First-principles data

clean Ru(0001), reaction Et2S → C2H5S* + C2H5* (Et2S = diethyl sulfide), 1.01 nm² supercell | rev-vdW-DF2//r²SCAN+rVV10 (remark: not checked against measurements) | reaction energy from the separated reactants to the adsorbed products: -2.67 eV
reduced-density amorphous InGaZnO4 (ρ = 5.24 g cm⁻³), O atom (bonded to 1 In, 1 Ga and 1 Zn; 3.32 Å from the defect) at an O vacancy (charge 0; the missing O was bonded to 3 In and 1 Zn; nearest metals In at 1.5 Å, In at 2.0 Å, Zn at 2.8 Å, In at 2.8 Å and In at 3.3 Å) | LAK on r²SCAN geometries (remark: such values missed their lab check; a learned potential made the glass) | electric quadrupole coupling constant C_Q of the O-17 nucleus: 4.89 MHz
Mo(110) with 8.0×10¹⁴ F/cm² on its terrace, etch step *MoOF + *F → MoOF2(g) (the Mo is an adatom, and takes F from the terrace), 1.12 nm² surface cell | RPBE//r²SCAN+rVV10 (remark: not checked against measurements) | ΔE_reaction (product adsorbed, most stable form found): 0.13 eV
isolated system of one neutral iodine atom and one neutral iridium atom, head-on approach along the lowest potential curve found, at the stated c.m. energy | scalar-relativistic ωB97M-V (remark: not checked against measurements; lacks spin-orbit coupling, which matters here) | classical turning point at 1 eV: 1.967 angstrom | classical turning point at 3 eV: 1.889 angstrom | classical turning point at 10 eV: 1.731 angstrom | classical turning point at 30 eV: 1.528 angstrom | classical turning point at 100 eV: 1.270 angstrom
an isolated pair of neutral K and Br atoms, lowest electronic state found | scalar-relativistic r²SCAN | excitation energy from the lowest to the next electron configuration found at 1 Å: 0.01 eV | excitation energy from the lowest to the next electron configuration found at 1.1 Å: 0.80 eV | excitation energy from the lowest to the next electron configuration found at 1.2 Å: 0.04 eV | excitation energy from the lowest to the next electron configuration found at 1.3 Å: 0.28 eV | excitation energy from the lowest to the next electron configuration found at 1.5 Å: 0.15 eV | excitation energy from the lowest to the next electron configuration found at 1.6 Å: 1 eV
β-N4Si3, As atom occupying a N lattice site, charge -1, spin 1/2, on the N site with 3 Si at a mean 1.74 Å, about C1 symmetry, nucleus: Si with 4 N at 1.71 to 1.74 Å, 3.2 Å from the atom with the most spin | hybrid DFT (HSE06) (remark: this charge is never the stable one; the isotropic part lacks core polarization) | isotropic HFCC of ²⁹Si: -118 MHz | silicon-29 dipolar hyperfine coupling constant (A∥ − A_iso)/2: -6.94 MHz
an isolated pair of neutral Mg and Cs atoms, lowest electronic state found, head-on collision, by centre-of-mass energy | scalar-relativistic r²SCAN (remark: not checked against measurements) | classical turning point at 1000 eV: 0.540 angstrom | classical turning point at 3000 eV: 0.3615 angstrom
aqueous conversion of [MoF2(OH)4]²⁻ (octahedral, triplet) to [MoOF2(OH)2]²⁻ (trigonal bipyramidal, singlet), balancing H2O in the liquid state | LC-ωPBE-D3(BJ)/SMD//B3LYP-D4 with no outer waters (remark: not checked against measurements) | ΔG° at 25 °C: 49.8 kJ/mol